Calculated properties

Calculations on Ti4TaAl5 [P4/mmm] with r2SCAN (remark: metallic, and in good metals electrons carry most of the heat) yield a Wiedemann–Franz electronic thermal conductivity at room temperature of 38 W/(m·K), a B/G of 1.61, a longitudinal sound velocity of 6.75 km/s, a S-wave velocity V_S of 3.94 km/s, a mean sound speed of 4.37 km/s, a Θ_D of 514 K and a minimum lattice thermal conductivity of 1.3 W/(m·K).

Calculations on TiMo3Ga2C2 [P3m1] with r2SCAN (remark: metallic, and in good metals electrons carry most of the heat) yield a Wiedemann–Franz electronic thermal conductivity at room temperature of 20 W/(m·K), a B/G of 1.72, a longitudinal sound velocity of 6.61 km/s, a S-wave velocity V_S of 3.78 km/s, a mean sound speed of 4.20 km/s, a Θ_D of 529 K and a minimum lattice thermal conductivity of 1.4 W/(m·K).